An In atom (bonded to 5 O; to 4 O without the defect; 3.77 Å from the defect) at an O vacancy (charge +2; the missing O was bonded to 2 In and 2 Ga; nearest metals Ga at 2.3 Å, In at 2.3 Å, Ga at 2.4 Å, In at 2.6 Å and Ga at 3.4 Å) in amorphous In-Ga oxide (In:Ga = 3:1) was studied in HSE06 on r²SCAN geometries (remark: such values missed their lab check, which had only other elements; a learned potential made the glass; includes a lasting rearrangement of the glass), where its quadrupole coupling C_Q of ¹¹⁵In equals -178 MHz.
An In atom (bonded to 6 O at 2.15 to 2.33 Å) in indium zinc oxide (amorphous, 5 In per 1 Zn) (pristine structure from quench run 6) was studied in HSE06 on r²SCAN geometries (remark: such values missed their lab check, which had only other elements; a learned potential made the glass), where its quadrupole coupling C_Q of ¹¹⁵In equals 95 MHz.
An In atom (bonded to 5 O; to 6 O without the defect; 2.55 Å from the defect) at an O vacancy (charge +2; the missing O was bonded to 2 In and 1 Ga; nearest metals Ga at 2.0 Å, In at 2.3 Å, In at 2.6 Å, Ga at 2.9 Å and Ga at 3.7 Å) in amorphous In-Ga oxide (In:Ga = 2:1) was studied in DFT-r2SCAN (remark: such values missed their lab check, which had only other elements; a learned potential made the glass), where its quadrupole coupling C_Q of ¹¹⁵In equals 240 MHz and its field-gradient asymmetry η equals 0.51.